| Formula | Space group | Case | Functional | Remark | Result |
|---|---|---|---|---|---|
| OH-terminated α-cristobalite SiO2(101) with 4.9 single Si-OH groups per nm² | - | band of the Hf-Cl stretch of Cl bonded to Hf (2 modes per cell) at the reacting site after the step O-HfCl3* + H2S → O-HfCl2(SH)* + HCl (earlier: HfCl4 binds at O-H and loses Cl as HCl), 1.6 nm² cell | r2SCAN+rVV10 | such values missed their lab check in r2SCAN+rVV10; the product may have lower forms; less sure, as it couples to atoms that were held | intensity-weighted band centre (harmonic) 360 cm^-1; harmonic frequency with H replaced by D 358 cm^-1 |
| Si | - | substitutional oxygen, charge 0, C2v symmetry, local vibrational mode: the 2nd highest of 2, mostly of atoms other than the defect's O | PBEsol at r2SCAN's lattice | - | ω_harm (64-site cell, 1 k-point) 525 cm^-1 |
| wurtzite GaN | P63mc | Ca on Ga's site next to interstitial H, charge 0, Cs symmetry, local vibrational mode: the 2nd highest of 4, a bend or wag of H across its bond to N | RPBE at r2SCAN's lattice | - | ν_harm 1056 cm^-1 |
| hydroxyl-covered (0001) face of alpha-Al2O3 with 15.3 bridged OH groups/nm² | - | band of the Hf-O stretch of O bonded to two Al and Hf (mixed with the skeletal bend at Al bonded to six O; Al-O stretch of O bonded to two Al and Hf; one mode per cell) at the reacting site after the step O-HfCl3* + H2O → O-HfCl2(OH)* + HCl (earlier: HfCl4 binds at O-H and loses Cl as HCl), 1.4 nm² cell | rev-vdW-DF2 | such values missed their lab check in r2SCAN+rVV10; the product may have lower forms | ν̃_harm 748 cm^-1 |
| β-Si3N4 | - | carbon-phosphorus pair (C(Si)–P(Si)), charge -1, C1 symmetry, local vibrational mode: the highest of 5, mainly a stretch of N-P | DFT-r2SCAN | - | ν_harm 1308 cm^-1; mode wavenumber in the harmonic approximation (one N 1.54 Å from the defect's P labelled as ¹⁵N rather than ¹⁴N) 1274 cm^-1 |
| monoclinic HfO2 | - | carbon-tungsten pair (C(O)–W(Hf)), charge -2, at a 4-fold site of O, C1 symmetry, local vibrational mode: the only one | RPBE at r2SCAN's lattice | its lab check passed, but had no case like this; may lie within the host's longitudinal optical band | ν_harm 856 cm^-1 |
| 4H-SiC | - | arsenic-carbon pair (As(Si)–C(Si)), 4H polytype, charge +1, C1 symmetry, local vibrational mode: the 4th highest of 6 found about its light atoms, mostly of atoms other than the defect's C, in a phonon gap | DFT-r2SCAN | its lab check passed, but had no case like this; the defect has a further local mode, which wasn't calculated | ν_harm 698 cm^-1; ω_harm (¹²C → ¹³C at the defect's C) 695 cm^-1 |
| c-In2O3 | - | zirconium-oxygen pair (Zr(In)–O(i)), charge +1, C1 symmetry, local vibrational mode: the highest of 2, mainly a stretch of O-O | DFT-r2SCAN | its lab check passed, but had no case like this | ν_harm 918 cm^-1; harmonic frequency ω with the defect oxygen atom labeled as ¹⁸O instead of ¹⁶O 894 cm^-1; ω_harm (¹⁶O → ¹⁸O at an O 1.47 Å from the defect O) 893 cm^-1 |
| OH/H-terminated Ge(100)-(2×1) (one of each per dimer, all OH on the same side of the dimer row) | - | band of the antisymmetric deformation of CH3 bonded to C (mixed with the scissor of CH2 bonded to C and N; 6 modes per cell) at the reacting site after the step O-H* + Hf(NEtMe)4 → O-Hf(NEtMe)3* + HNEtMe, 1.3 nm² cell | DFT-PBEsol | the product may have lower forms | intensity-weighted band centre (harmonic) 1409 cm^-1 |
| bare Mo(110) | - | band of the antisymmetric deformation of CH3 bonded to C (2 modes per cell) at the reacting site after the step EtSH → SEt* + H* (EtSH dissociates at a bond to H), 1.1 nm² cell | r2SCAN+rVV10 | such values missed their lab check in r2SCAN+rVV10; the product may have lower forms | intensity-weighted band centre (harmonic) 1477 cm^-1; harmonic frequency with H replaced by D 1068 cm^-1 |
| hydroxylated MgO(111), with 13.1 bridging OH per nm² | - | band of the symmetric Mo-O stretch of O bonded to Mo (one mode per cell) at the reacting site after the step O-H* + MoO2Cl2 → O-MoO2Cl* + HCl, 0.9 nm² cell | r2SCAN+rVV10 | such values missed their lab check in r2SCAN+rVV10; the product may have lower forms | ν̃_harm 979 cm^-1; harmonic frequency with H replaced by D 978 cm^-1 |
| bare ruthenium (0001) substrate | - | band of the antisymmetric deformation of CH3 bonded to N (mixed with the umbrella of CH3 bonded to N; the higher in wavenumber of 2 such; 2 modes per cell) at the reacting site before the step NMe2* + H* → HNMe2 (earlier: HNMe2 dissociates at a bond to H), 1.0 nm² cell | DFT-PBEsol | such values missed their lab check in r2SCAN+rVV10 | intensity-weighted band centre (harmonic) 1424 cm^-1 |